Simulation summary

According to optB88-vdW//r²SCAN+rVV10, (cyclopentadienyl)indium adsorbed on a full inhibitor layer of (dimethylamino)trimethylsilane (bound by SiMe3(NMe2) + H* → SiC3H9* + C2H7N; 2.8 per nm²) on amorphous SiO2 surface bearing 4.1 OH groups per nm² (1.45 nm² cell) (remark: not checked against measurements; one patch of a glass that a learned potential made; the slab has a lower form) has a molecular ΔE_ads (negative for binding) of -0.58 eV. At the HSE06 hybrid DFT level, Cl occupying the oxygen site in a-InGaZnO4 cooled from the melt at 3 K/ps (at an O site originally bonded to Zn at 2.02 Å, In at 2.07 Å, Zn at 2.10 Å, In at 2.12 Å) (remark: a learned potential made the glass; not checked against measurements; one site in one model; the ion has left its site, so it's more like an interstitial near a neutral vacancy; includes a lasting rearrangement of the glass) shows an E_CBM - E(+/-) of -0.75 eV.